DFT results

crystal & space group & case & theory & remark & result \\
\hline
MnNbAs(10-10) slab & P-62m, no. 189 & thickness t = 22.3 Å & HSE06 & not the ground state & magnetic moment 1.17 μB per atom \\
Be2MgP2(10-11) slab & P-3m1, no. 164 & thickness t = 14.0 Å & PBEsol+D3(BJ) & doubtful: it includes the strain energy of another functional's geometry & surface energy 1.06 J/m² \\
Y2TeSe & R3m & neutral Te-on-Se antisite, 28-atom cell, from the pure elements & HSE06 & doubtful: it includes the strain energy of another functional's geometry & formation energy 1.15 eV \\
SrIn2I4 & C2/m & (100) surface, 18.2 Å film & HSE06 & - & computed band gap 3.11 eV \\
PdCsTe & C2/m, no. 12 & point defect v_Pd^0, supercell size: 36 atoms, reference: pure elements & SevenNet-l3i5 (machine-learned potential) & - & formation energy 0.59 eV \\
ZnCoHfSc(110) slab & P4mm, no. 99 & thickness t = 9.0 Å & HSE06 & - & magnetic moment 0.04 μB per atom \\
Ba2GeO2Te2 & P21/m & - & PBEsol & without LO-TO splitting & highest zone-center phonon 632 cm⁻¹ \\
Ga4Mn3(10-11) slab & R-3m, no. 166 & thickness t = 3.5 Å & PET-OMat-S (machine-learned potential) & - & surface energy 1.26 J/m² \\
AuNaGe & Imm2, no. 44 & point defect v_Na^0 (site 2 of 2), 24-atom supercell & r2SCAN & - & density of states within about 0.4 eV of the Fermi level 0.327 states/eV per atom \\
V2CS2 & P-3m1, no. 164 & point defect Va_C^0, 35-atom supercell & HSE06+D3(BJ) & - & density of states within about 0.4 eV of the Fermi level 0.300 states/eV per atom \\
FeGe2 & P42/mnm, no. 136 & - & PET-OMat-S (machine-learned potential) & - & volume 17.0 Å³ per atom \\
Y3Mg2Ca & P4/mmm, no. 123 & - & PET-OMAD-S (machine-learned potential) & - & bulk modulus 32 GPa \\
orthorhombic MnBiO3(100) slab & - & thickness t = 5.6 Å & PBEsol & - & largest spin moment on one atom 3.152 μB \\
SnPb3SSe3 & Pmm2, no. 25 & point defect v_Se^0 (site 3 of 3), supercell size: 32 atoms, reference: pure elements & LDA & doubtful & formation energy 2.36 eV \\
CuMgKS2 & P2/c, no. 13 & point defect v_Mg^0, 40-atom supercell & r2SCAN & - & mean outward shift of the defect site's first shell of neighbours 0.334 Å; largest shift of a host atom 0.843 Å \\
SnAg5Sc6(001) slab & Immm, no. 71 & thickness t = 21.7 Å & rev-vdW-DF2 & - & density of states within about 0.2 eV of the Fermi level 1.034 states/eV per atom \\
InIrY2(110) slab & P4/mmm, no. 123 & thickness t = 7.3 Å & r2SCAN & - & surface energy 1.13 J/m² \\
ZrHfS2Se2 & C2/m, no. 12 & isolated sheet, 3-layer-thick film & rVV10 & - & cleavage energy 0.39 J/m² \\
Zr2ZnAl & Amm2 & (010) surface, 6.7 Å film & MACE-MPA-0 (machine-learned potential) & - & surface energy 1.59 J/m² \\
Sn3GaRh4Ca2 & C222, no. 21 & point defect Pb_Sn (4-fold site), on 1 of 9 sublattice sites & r2SCAN & - & substitution energy 0.86 eV \\
Ni4Pd3Pt & I4/mmm, no. 139 & - & SOGGA & - & density of states within about 0.4 eV of the Fermi level 1.542 states/eV per atom; spin polarisation near the Fermi level -51.63 %; largest spin moment on one atom 0.778 μB \\
PtSn3SSe7 & P1, no. 1 & point defect Cl_Se (site 7 of 7), on 1 of 14 sublattice sites & rev-vdW-DF2 & - & lattice constant a 3.820 Å; lattice constant b 6.617 Å; lattice constant c 12.29 Å; mean distance from the doped site to its 3 nearest neighbours 2.801 Å; change in volume per atom 0.781 % \\
Sc3Se(100) slab & I-4, no. 82 & thickness t = 11.0 Å & HISS & - & density of states within about 0.2 eV of the Fermi level 0.762 states/eV per atom \\
VMn2Se3 & Pm & neutral Se vacancy (next to 3 Mn and 1 V), 24-atom cell & HISS & - & computed widest gap near the Fermi level 0.839 eV; computed gap between filled and empty levels 0.839 eV; net spin moment of the cell 0.000 μB; largest spin moment on one atom 4.460 μB \\